| formula | case | method | remark | result |
|---|---|---|---|---|
| bare Cu(111) | reaction HfCl4 → HfCl3* + Cl* at a full inhibitor layer of FC6H4NH2 (bound by FC6H4NH2 → C6H5NF* + ½ H2; 5.4 per nm²), less one molecule per cell,, 1.48 nm² cell, gas at 10 Pa | transition-state theory on r2SCAN+rVV10 | not checked against measurements; the inhibitors move aside, over an unknown barrier; the product can fall back, so it assumes a further step that takes 1 s; the top may be a constrained point on the way into the layer; with estimated vibrations | log10 of the net rate per site in s⁻¹, ignoring competing reactions (150 °C) -15.2; log10 of the net rate per site in s⁻¹, ignoring competing reactions (250 °C) -14.6; log10 of the net rate per site in s⁻¹, ignoring competing reactions (350 °C) -14.2 |
| amorphous HfO2 with 6.7 OH per nm² | reaction HfI4 → HfI4* (between the inhibitors) at a full inhibitor layer of (dimethylamino)trimethylsilane (bound by SiMe3(NMe2) + H* → SiC3H9* + C2H7N; 2.5 per nm²), less one molecule per cell,, 1.19 nm² cell, gas at 10 Pa | transition-state theory on r2SCAN+rVV10 | not checked against measurements; a higher saddle may lie on the way; a lower path may exist; from a constrained structure, not a true saddle; one patch of a glass that a learned potential made; the top may be a constrained point on the way into the layer; with estimated vibrations | log10 of the net rate per site in s⁻¹, ignoring competing reactions (150 °C) 0.9; log10 of the net rate per site in s⁻¹, ignoring competing reactions (350 °C) 1.6 |
| (2×2) oxygen-covered Ru(0001) surface (¼ ML in threefold hcp sites) | reaction Hf(NMe2)4 → C8H23HfN4* + H* (by C-H scission, on the surface's metal atoms; Hf(NMe2)4 = tetrakis(dimethylamido)hafnium) at a full inhibitor layer of (dimethylamino)trimethylsilane (bound by SiMe3(NMe2) → SiC3H9* + C2H6N*; 1.1 per nm²), less one molecule per cell,, 1.76 nm² slab cell, gas phase at 10 Pa | transition-state theory on r2SCAN+rVV10 | not checked against measurements; assumes that the H is carried off; with estimated vibrations | log10 of the net rate per site in s⁻¹, ignoring competing reactions (150 °C) 4.0; log10 of the net rate per site in s⁻¹, ignoring competing reactions (250 °C) 4.1; log10 of the net rate per site in s⁻¹, ignoring competing reactions (350 °C) 4.0 |
| clean (110) surface of tungsten | reaction [C4H9S]* + Hf(OtBu)4 → OtBu* + [C4H9S]Hf(OtBu)3 (Hf(OtBu)4 = tetrakis(tert-butoxo)hafnium) at a full inhibitor layer of butanethiol (bound by BuSH → C4H9S* + ½ H2; 6.1 per nm²), 1.48 nm² slab cell, gas phase at 10 Pa | transition-state theory on optB88-vdW//r2SCAN+rVV10 | not checked against measurements; a surface atom is drawn up, over an unknown barrier; an inhibitor lifts off the surface, over an unknown barrier; from a constrained structure, not a true saddle; the final products' energy is unknown; with estimated vibrations | log10 of the net rate per site in s⁻¹, ignoring competing reactions (150 °C) -101.7; log10 of the net rate per site in s⁻¹, ignoring competing reactions (250 °C) -83.6; log10 of the net rate per site in s⁻¹, ignoring competing reactions (350 °C) -71.4 |